H4MnO2Br2 in C2/m, +1% uniaxial strain along [010]
functional: DFT (PBEsol)
remark: not the ground state; doubtful
CBM effective mass: 1.94 m₀

LaSb₃O₈ in Cm, No. 8
functional: DFT (PBEsol)
CBM effective mass: 1.44 m₀